Computed values

SrGeF6 [Fm-3m], (001) surface, 12.6 Å film
functional: HISS
computed smallest direct gap: 9.362 eV

SrRhCoAs2 [I-4m2], (100) surface, 5.9 Å film
functional: HSE
remark: doubtful: it includes the strain energy of another functional's geometry
surface energy: 1.09 J/m²

Pd2Pt3Zn4 [P-3m1]
functional: OFR2
density of states within about 0.2 eV of the Fermi level: 0.276 states/eV per atom

Mg2SiZn, slab model of the (010) surface, ca. 8 Å thick, in the ordered crystal's own setting, outermost Mg sites occupied by Al
functional: BEEF-vdW
density of states within about 0.2 eV of the Fermi level: 0.399 states/eV per atom

SiTi2Zn5 [Pbam]
functional: r²SCAN
volume: 14.3 Å³ per atom

Br4I2Rb2Ti [C2/m]
functional: GGA-PBEsol
remark: doubtful
hole mass (harmonic mean over directions): 1.330 m_e

Br2CdO2Sn2 [C2/m], ultrathin sheet, layer count 1
functional: HSE
remark: doubtful: it includes the strain energy of another functional's geometry
formation energy: -1.12 eV per atom

In3Pt2Sr(110) surface [Cmcm], 6.7 Å thick film
functional: GGA-PBEsol
surface energy: 0.78 J/m²

AlInSe2(010) surface [C2/c], 12.1 Å thick film
functional: GGA-PBEsol
surface energy: 0.20 J/m²

Ag2Pt3(101) surface [I4/mmm], 8.3 Å thick film
functional: optB88-vdW
density of states within about 0.2 eV of the Fermi level: 0.879 states/eV per atom

HgZnO2 [I-42d]
functional: r²SCAN
computed gap between filled and empty levels: 0.000 eV

Mg2HgZnTe4 [P-4m2], Ga substituting for Zn, 1 in 4
functional: GGA-PBEsol
remark: doubtful
substitution energy: 0.66 eV

N6NbTi3Zr2 [P3m1], Nb_{Zr}⁰ (site 2 of 2), 48-site supercell
functional: GGA-PBEsol
remark: doubtful: the cells may differ in a second way, such as a distortion that only some of them made, so their differences needn't come from the stated change
density of states within about 0.4 eV of the Fermi level: 0.392 states/eV per atom

AgCo2Sn4 [R-3m]
functional: GGA-PBEsol
volume: 19.1 Å³ per atom

Ti2TaZn6 [P6/mmm], Ag substituting for Zn, 1 in 18
functional: BEEF-vdW
remark: doubtful: it includes the strain energy of another functional's geometry
substitution energy: 0.79 eV

WAl2 [Fmmm]
functional: LDA (VWN)
density of states within about 0.4 eV of the Fermi level: 0.828 states/eV per atom

Mo2HfTaC2N2 [C2/m]
functional: r²SCAN
density: 11.54 g/cm³
mean distance to the nearest neighbour: 2.185 Å
lattice constant a: 10.34 Å
lattice constant b: 3.129 Å
lattice constant c: 10.93 Å
β of the conventional cell: 100.9 °

VRh3 [P63/mmc], (0001) surface, 12.8 Å film
functional: PET-OMat-S (machine-learned potential)
surface energy: 2.11 J/m²

C4NbScTiZr [Imma]
functional: GGA-PBEsol
formation energy: -0.74 eV per atom

In7GaSe5S3 [P3m1], neutral Se vacancy (site 2 of 5), 48-atom cell
functional: N12
computed widest gap near the Fermi level: 0.537 eV
computed gap between filled and empty levels: 0.537 eV

Ba2O6SrTe [R-3], Ca_{Sr}, 1-in-4 replacement
functional: PBE0
computed widest gap near the Fermi level: 5.989 eV
computed gap between filled and empty levels: 5.989 eV

CGeTi2 MAX phase [P6_3/mmc], v_{Ti}⁰, supercell size: 32 atoms, reference: pure elements
functional: r²SCAN
remark: doubtful
formation energy: 4.42 eV

Cs2I4Mg [I4/mmm]
functional: HSE
elastic constant C44: 3.14 GPa
Poisson's ratio (Hill average): 0.301
longitudinal speed of sound in a polycrystal: 2.166 km/s
transverse speed of sound in a polycrystal: 1.156 km/s
elastic Debye temperature: 106.5 K

Hf5Te8 [C2/m], I_{Te} (site 1 of 3), 1-in-16 replacement
functional: GGA-PBEsol
density of states within about 0.4 eV of the Fermi level: 0.487 states/eV per atom

AlCo2Ta [Fm-3m], Na_{Ta}, 1-in-8 replacement
functional: MS-PBEl
remark: doubtful: it includes the strain energy of another functional's geometry
substitution energy: 3.52 eV

CoGe4Pt2(110) surface [C2/m], 9.5 Å thick film
functional: HSE
computed band gap: 0.00 eV

chalcopyrite BCuSe2 [I-42d], Pt_{Cu}, 1-in-10 replacement
functional: r2SCAN0
computed gap between filled and empty levels: 1.679 eV
net spin moment of the cell: 1 μB
largest spin moment on one atom: 0.499 μB

Ba4Nb3O12Sc [Im-3m]
functional: r²SCAN
lattice constant a: 8.220 Å

Cu2NiRu [R3m]
functional: SevenNet-0 (machine-learned potential)
shear modulus (Hill average): 37.96 GPa
Young's modulus (Hill average): 105.9 GPa
elastic constant C11: 234.8 GPa
elastic constant C12: 161.6 GPa
elastic constant C13: 116.5 GPa
elastic constant C33: 261.6 GPa

CuAgSb2S4 [Pmn21]
functional: PET-MAD-S 1.6 (machine-learned potential)
formation energy: -0.30 eV per atom

Al7AsGaN7 [Pm], v_{Al}⁰ (site 1 of 7), supercell size: 32 atoms, reference: pure elements
functional: GGA-PBEsol
formation energy: 6.78 eV

BaCu2Te2(010) surface [Pnma], 6.6 Å thick film
functional: r²SCAN
surface energy: 0.47 J/m²